noncentrosymmetric orthorhombic Pca2₁ polymorph of Hf0.5Zr0.5O2, (101) film at +2% biaxial strain, one quasi-random Hf16Zr16O64 cell
functional: DFT (r2SCAN)
remark: not checked against measurements
theoretical bandgap: 4.49 eV